| Compound | Case | Method | Remark | Result |
|---|---|---|---|---|
| gaseous AlH3(SMe2) | name: (dimethyl sulfide)trihydridoaluminium | CCSD(T)//ωB97X-D3(BJ) | not checked against measurements | vertical ionization energy 10.09 eV; adiabatic ionization energy 8.89 eV; adiabatic electron affinity (the anion is in loosely held pieces) 0.48 eV; anion vertical detachment energy (the anion is in loosely held pieces) 3.96 eV |
| gaseous NiF2 | name: nickel difluoride | B2GP-PLYP-D3(BJ)//ωB97X-D3(BJ) | not checked against measurements | vertical ionization energy 12.56 eV; adiabatic ionization energy 12.34 eV |
| gaseous GeH(NMe2)2 | name: bis(dimethylamido)hydridogermanium | PBE0-D3(BJ)//ωB97X-D3(BJ) | not checked against measurements | vertical ionization energy 6.62 eV; adiabatic ionization energy 5.88 eV; vertical electron affinity 0.64 eV; adiabatic electron affinity 1.54 eV; anion vertical detachment energy 2.36 eV |
| gaseous HfF3(NMe2) | name: (dimethylamido)trifluorohafnium | ωB97M-V//ωB97X-D3(BJ) | not checked against measurements | vertical ionization energy 9.09 eV; adiabatic electron affinity 0.06 eV; anion vertical detachment energy 1.61 eV |
| gaseous TaO(OMe)3 | name: trimethoxooxotantalum | ωB97M-V//ωB97X-D3(BJ) | not checked against measurements | vertical ionization energy 10.40 eV; adiabatic ionization energy 9.31 eV |
| gaseous SnMe3Ph | name: trimethyl(phenyl)tin | B2GP-PLYP-D3(BJ)//ωB97X-D3(BJ) | not checked against measurements | vertical ionization energy 8.85 eV; adiabatic ionization energy 8.41 eV |
| gaseous Cl2O | name: dichlorine monoxide | PBE0-D3(BJ)//ωB97X-D3(BJ) | not checked against measurements | vertical ionization energy 10.72 eV; vertical electron affinity 1.20 eV; adiabatic electron affinity (the anion is much stretched) 2.66 eV; anion vertical detachment energy (the anion is much stretched) 3.85 eV |
| gaseous Zr(NH2)(NMe2) | name: amido(dimethylamido)zirconium | PBE0-D3(BJ)//ωB97X-D3(BJ) | not checked against measurements; a ground state's spin is unsure; not a one-electron transition, so may not be a spectrum's first strong band | vertical ionization energy 5.83 eV |